Simulation summary

[r²SCAN] BN (space group F-43m), carbon-on-nitrogen substitution (CN), in the q = +1 charge state: B Bader charge (one atom, 1.5 Å from the defect center) = 2.11 e, mean Bader charge on 2 B atoms at 1.6 Å from the defect centre = 2.11 e, B Bader charge (one atom, 1.8 Å from the defect center) = 2.06 e, mean Bader charge on 3 N atoms at 2.5 Å from the defect centre = -2.10 e, mean Bader charge on 8 N atoms at 2.6 Å from the defect centre = -2.18 e, N Bader charge (one atom, 2.7 Å from the defect center) = -2.15 e